Calculated properties

monoclinic CdPbSe4Sn2 (C2/m) was studied in PET-MAD-S 1.6 (machine-learned potential), where its average volume per atom equals 26.9 Å³/atom.
Y2TeS (R3m) was studied in PET-OMat-S (machine-learned potential), where its second-order elastic constant C44 equals 58.59 GPa, its Voigt-Reuss-Hill Poisson ratio ν_VRH equals 0.255, its polycrystalline longitudinal sound velocity equals 4.805 km s⁻¹, its polycrystalline shear wave velocity equals 2.756 km s⁻¹ and its Debye temperature from elastic constants equals 311.7 K.
Within rMS-RPBEl, rhombohedral Ga5InSb6 (R3) is found to have an average volume per atom of 30.5 Å³/atom.
Within HSE12, L10 CdPt is found to have an electronic density of states near the Fermi level (within about 0.4 eV) of 0.190 states/eV per atom and a frequency of the highest optical mode at Γ in the computed cell of 168.7 1/cm.
Within DFT-LDA, rhombohedral Rh (rhodium) (R-3m) is found to have an electronic density of states near the Fermi level (within about 0.2 eV) of 1.446 states/eV per atom, a mean Fermi speed of 4.200 10⁵ m/s and an energy relative to fcc of 30.26 meV per atom.
tetragonal Hf2NiRu (P4/mmm) was studied in GGA-PBEsol, where its electronic density of states near the Fermi level (within about 0.2 eV) equals 0.697 states/eV per atom, its mean Fermi speed equals 4.083 10⁵ m/s, its Hill shear modulus equals 70.11 GPa, its VRH-averaged elastic modulus E equals 186.7 GPa, its second-order elastic constant C11 equals 305.2 GPa and its second-order elastic constant C12 equals 125.8 GPa.
rhombohedral ordered In0.75Ga0.25As0.75Sb0.25 (R3m) was studied in DFT-LDA (remark: doubtful: it includes the strain energy of another functional's geometry), where its heat of formation equals -0.18 eV per atom.
Within TPSS, MgSc2Pd3 (P4/mmm) (remark: doubtful: it includes the strain energy of another functional's geometry) is found to have a heat of formation of -0.82 eV per atom.